{"formula": "LaRu2GeAs", "sg": "I4mm, no. 107", "xc": "r²SCAN", "volume [Å³/atom]": 18.7}
{"formula": "BaZrO3", "sg": "R-3, no. 148", "xc": "r²SCAN+SOC", "valence spin splitting [meV]": 0.00, "valence spin splitting coefficient α [eV Å]": 0.00, "conduction spin splitting [meV]": 0.00, "conduction spin splitting coefficient α [eV Å]": 0.00}
{"formula": "Y2TaPt4Ga3", "sg": "P-4m2", "xc": "r²SCAN", "remark": "metallic, and in good metals electrons carry most of the heat", "bulk over shear modulus": 4.87, "longitudinal sound speed [km/s]": 4.00, "transverse sound speed [km/s]": 1.61, "mean sound speed [km/s]": 1.82, "Debye temperature [K]": 204, "minimum lattice thermal conductivity [W/(m K)]": 0.57}
{"formula": "LiTb2CuO2Se2", "sg": "P-4m2, no. 115", "xc": "r²SCAN", "field gradient Vzz (Li) [×10²¹ V/m²]": -0.006, "field gradient's asymmetry (Li)": 0.00, "quadrupole coupling size (Li) [MHz]": 0.0055, "highest NQR line (Li) [MHz]": 0.0028, "field gradient Vzz (Cu) [×10²¹ V/m²]": -0.76, "field gradient's asymmetry (Cu)": 0.00}
{"formula": "Y5Zr3N8", "sg": "R-3m, no. 166", "xc": "r²SCAN", "shear modulus [GPa]": 148, "Young's modulus [GPa]": 358, "Poisson ratio": 0.21, "density [g/cm³]": 6.39, "hydrostatic bulk modulus [GPa]": 204, "universal anisotropy index": 0.01}
{"formula": "TiMo4Cr", "sg": "C2/m, no. 12", "xc": "r²SCAN", "remark": "metallic, and in good metals electrons carry most of the heat", "bulk over shear modulus": 2.18, "longitudinal sound speed [km/s]": 6.11, "transverse sound speed [km/s]": 3.26, "mean sound speed [km/s]": 3.64, "Debye temperature [K]": 440, "minimum lattice thermal conductivity [W/(m K)]": 1.2}
{"formula": "Sc2SnP", "sg": "Cmcm, no. 63", "xc": "r²SCAN", "volume [Å³/atom]": 21.5}
{"formula": "C20H12FIO2S", "sg": "P-1", "xc": "r²SCAN+rVV10", "formation energy [eV/atom]": -0.07}
{"formula": "CuGe2Te4", "sg": "P-42m, no. 111", "xc": "r²SCAN+rVV10", "states at Fermi level with spin-orbit coupling [per eV per atom]": 0.42}
{"formula": "C19H12ClN5O2S", "sg": "P-1, no. 2", "xc": "r²SCAN+rVV10", "formation energy [eV/atom]": -0.01}
{"formula": "Rb2KSbS4", "sg": "I-42m, no. 121", "xc": "r²SCAN+rVV10", "electron mass (in the ab plane) [m_e]": 0.72, "electron mass (along c) [m_e]": 0.68}
{"formula": "KNiAu3(CN)6", "sg": "P312", "xc": "r²SCAN", "electron density of states mass [m_e]": 0.34, "effective density of conduction states at 300 K [per cm³]": 4.9e+18, "distance to the next conduction band of its spin [eV]": 0.51, "distance to the conduction bottom of the other spin [eV]": 0.04, "hole mass [m_e]": 1.3, "hole density of states mass [m_e]": 1.3}
{"formula": "Sr2Ge3O8", "sg": "P2_1/c, no. 14", "xc": "r²SCAN shifted to the HSE06 gap", "refractive index at long wavelengths": 1.70, "electronic permittivity": 2.87, "refractive index at 589 nm": 1.72, "birefringence at long wavelengths": 0.064, "birefringence at 589 nm": 0.066, "Abbe number": 49}
{"formula": "WCrMn2Fe2Al2", "sg": "P-4m2", "xc": "r²SCAN", "elastic constant (C11) [GPa]": 213, "elastic constant (C12) [GPa]": 56.8, "elastic constant (C13) [GPa]": 108, "elastic constant (C33) [GPa]": 139, "elastic constant (C44) [GPa]": 109, "elastic constant (C66) [GPa]": 42.8}
{"formula": "HoAu", "sg": "Cmcm, no. 63", "xc": "r²SCAN", "reflectance (450 nm) [%]": 57, "reflectance (550 nm) [%]": 60, "reflectance (633 nm) [%]": 66, "reflectance (650 nm) [%]": 66}
{"formula": "CaPdGa3", "sg": "I4mm, no. 107", "xc": "r²SCAN", "electrons per atom (filled shells, Pd 4d)": 9.3, "band centre from the Fermi level (filled shells, Pd 4d) [eV]": -3.51, "electrons per atom (filled shells, Ga 4s)": 1.2, "band centre from the Fermi level (filled shells, Ga 4s) [eV]": -6.37, "electrons per atom (filled shells, Ga 4p)": 2.3, "band centre from the Fermi level (filled shells, Ga 4p) [eV]": -3.16}